Computed values

With DFT (r2SCAN), we obtain for a (10-10) slab of α-germanium nitride (terminated by 2 Ge over N, from the bulk band edges) an electron affinity of 3.8 eV.
Calculations on a self-trapped electron in NbLaNaKO5 [P4/nmm] with DFT (r2SCAN) yield a trapping energy of 0.66 eV, a level below conduction band of 1.85 eV, a distortion energy of 1.19 eV and a hopping barrier of 0.42 eV.
Calculations on the (001) surface of HfTi2Ni4Sb4 [I-42m] (ending in half a plane of Ni over HfSb2, from the bulk band edges) with DFT (r2SCAN) yield an electron affinity of 3.8 eV.
With DFT (r2SCAN), we obtain for a self-trapped electron in barium magnesium fluoride [Cmc21] a trapping energy of 0.46 eV, a level below conduction band of 3.64 eV and a distortion energy of 3.18 eV.